Computed values

zirconium titanium platinum silicide ZrTi₆PtSi₈ (space group Pm, #6), +0.75% uniaxial strain parallel to [001] by GGA-PBEsol → volume 14.9 Å³ per atom
Ca3In (space group Fm-3m) by CHGNet 0.3.0 (machine-learned potential) (remark: without LO-TO splitting) → top optical phonon 156 cm⁻¹
SnO, sheet, +1% biaxial strain in its plane by GGA-PBE → ionization potential 5.30 eV
Mn-Co-Pd compound Mn₂CoPd (space group P4/mmm, #123), +2% uniaxial strain parallel to [001] by DFT-LDA → net moment 2.17 μB per atom